Computed values

When the metal with the most spin at interstitial H (charge 0; with a neutral H atom or a hole on O) in amorphous Ga2O3 is calculated with LAK on r2SCAN geometries (remark: not checked against measurements; a learned potential made the glass; the isotropic part lacks core polarization; such forms are almost never the stable ones; some sites aren't minima in HSE06; some sites ionize in HSE06), the isotropic ⁶⁹Ga hyperfine coupling (mean over 7 sites where that is Ga) is -66.0 MHz, the isotropic ⁶⁹Ga hyperfine coupling (lowest of 7 sites where that is Ga) is -216 MHz, the isotropic ⁶⁹Ga hyperfine coupling (highest of 7 sites where that is Ga) is 122 MHz and the scatter (1σ) of the isotropic ⁶⁹Ga hyperfine coupling (over 7 sites where that is Ga) is 122 MHz.